| formula | symmetry | functional | result |
|---|---|---|---|
| MgZrPd2Sb2 | I-42d | r²SCAN | ⟨V_Bader⟩(Mg) 6.4 Å3; ⟨V_Bader⟩(Zr) 15.2 Å3; ⟨V_Bader⟩(Pd) 23.5 Å3; ⟨V_Bader⟩(Sb) 29.4 Å3 |
| NbWMo2 | F-43m | r²SCAN | plasma energy ħω_p 7.20 eV; square root of the mean-square Fermi velocity 7.81 ×10⁵ m/s; ρ0λ product 8.28 ×10⁻¹⁶ Ω m² |
| Ta8Pt | Fmmm | r²SCAN | volume-normalized absorption cross section of a small nanosphere in water (400–700 nm) 14 μm²/μm³; volume-normalized absorption cross section of a small nanosphere in water (700–1350 nm) 3.6 μm²/μm³ |
| K2HfTe3O12 | R-3m | r²SCAN | per-atom electron population of the occupied Te(5p) states 1.2; VBM-referenced center of mass of the occupied Te 5p partial DOS -5.62 eV; per-atom electron population of the occupied O(2p) states 5.0; VBM-referenced center of mass of the occupied O 2p partial DOS -2.25 eV |
| CsKCd2BiSb | P3m1 | r2SCAN+rVV10 | real relative permittivity (n² − k²) at 633 nm 13; ε2 at 633 nm 7.5 |
| C30H38N6O4 | P-1 | r2SCAN+rVV10 | theoretical minimum direct energy gap 3.08 eV |
| Ni3PtZn4 | Pmmm | r²SCAN | real relative permittivity (n² − k²) at 633 nm -7.0; ε2 at 633 nm 16 |
| Zr2RhAu6 | C2/m | r²SCAN | Zr–Rh nearest-neighbor distance 2.72 Å; nearest-neighbour Au–Au distance 2.80 Å |